Calculated properties

Calculations on CaRuNiSi<sub>2</sub> in I-4m2, No. 119 with DFT-PBEsol (remark: without LO-TO splitting) yield a highest optical phonon frequency at Γ of 410 1/cm.
With AM05, we obtain for NaK<sub>2</sub>TlBr<sub>4</sub> in Cmmm, No. 65 a harmonic mean of the directional hole effective masses of 2.055 mₑ.
Calculations on NbW<sub>2</sub>C<sub>2</sub> in R-3m, No. 166 with DFT-PBEsol yield a lowest q = 0 optical phonon frequency ν<sub>opt</sub> (minus sign if imaginary) of 94.79 1/cm.
With RPA@r²SCAN, we obtain for MoAgPt in I4mm, No. 107 a ΔE<sub>f</sub> of 0.05 eV atom⁻¹.
Calculations on ordered PbS<sub>0.25</sub>Te<sub>0.75</sub> in C2/m, No. 12 ([010] axis strained uniaxially by -0.75%) with r²SCAN0 yield a computed band gap E<sub>g</sub> of 1.83 eV.
Calculations on Nb3W3Ge2Si in P-62m with MACE-MPA-0 (machine-learned potential) yield a bulk modulus B<sub>0</sub> of 230 GPa.
Calculations on CaZrSb in P4/nmm, No. 129 with DFT-HSE06 (remark: without LO-TO splitting) yield a highest optical phonon frequency at Γ of 237 1/cm.
Calculations on La<sub>2</sub>PdCu in Amm2, No. 38 with DFT-r2SCAN yield a lowest q = 0 optical phonon frequency ν<sub>opt</sub> (minus sign if imaginary) of 68.45 1/cm.
With rev-vdW-DF2, we obtain for CsAlSe<sub>2</sub> in Ama2, No. 40 an atomic volume of 38.6 Å3/atom.
Calculations on CuGa<sub>2</sub>AsS<sub>2</sub> in I-4m2, No. 119 ([100] axis strained uniaxially by -2%) with DFT-PBEsol yield a lowest q = 0 optical phonon frequency ν<sub>opt</sub> (minus sign if imaginary) of 68.06 1/cm.
Calculations on Sr<sub>4</sub>AsBiO in I4mm, No. 107 with MGGAC (remark: doubtful) yield a harmonic mean of the directional hole effective masses of 0.412 mₑ.
Calculations on ordered Mg<sub>0.5</sub>Cd<sub>0.5</sub>SnPAs in P1, No. 1 with HSEsol yield a lowest q = 0 optical phonon frequency ν<sub>opt</sub> (minus sign if imaginary) of 62.14 1/cm.